DFT results

Cd3Hg2S2Te3 (space group Cm), (010) surface, 4.4 Å film by HSE06 -> calculated VBM–CBM gap 2.50 eV
CaIrCoSi2 (space group I-4m2), (100) surface, 4.0 Å film by HSE06 (remark: doubtful) -> workfunction 4.03 eV
trigonal Ca₂LaSe₃ (space group P3̄m1, no. 164), substitutional S on the Se site (S_{Se}) (next to 3 Ca and 3 La), 1/12 substitution by mBEEF -> electronic DOS in a window of about ±0.4 eV centered on the Fermi energy 0.323 states/eV per atom
YbF₃, (010) slab, ~10 Å thick, outermost F replaced by H by r2SCAN (remark: 4f levels left out) -> ionisation energy 7.16 eV
rhombohedral RhCu₅ (space group R32, no. 155) by HSE06 -> calculated VBM–CBM gap 0.00 eV
Hf₆CuTe₂, (101̄0) slab, thickness: approx. 13 Å, indexing: ordered cell by rev-vdW-DF2 -> electronic DOS in a window of about ±0.2 eV centered on the Fermi energy 1.033 states/eV per atom
trigonal Ca₃PtGa₃Sn₂ (space group P31m, no. 157), substitutional Zn on the Sn site (Zn_{Sn}), 1/6 substitution by PET-MAD-S 1.6 (machine-learned potential) -> substitutional energy 0.49 eV
ScAuZnAl, (110) slab, ~9 Å thick, outermost Zn replaced by Cd by HSE06 -> calculated VBM–CBM gap 0.00 eV
trigonal La₂PdAl₆ (space group P3̄m1, no. 164), (101̄0) facet, 5.2 Å thick layer by HSE06 (remark: doubtful) -> electronic DOS in a window of about ±0.2 eV centered on the Fermi energy 0.372 states/eV per atom
orthorhombic Sc₆Ru₅Co (space group Immm, no. 71), (001) facet, 20.0 Å thick layer by PBEsol -> workfunction 4.22 eV
AuCuSn3 (space group P-1), neutral Au-on-Cu antisite, 30-atom cell, from the pure elements by SevenNet-0 (machine-learned potential) -> defect formation enthalpy ΔHf -0.39 eV
tetragonal MgZr₂In (space group I4/mmm, no. 139) by r2SCAN-L -> electronic DOS in a window of about ±0.2 eV centered on the Fermi energy 0.909 states/eV per atom, mean carrier speed at the Fermi energy 3.639 10⁵ m/s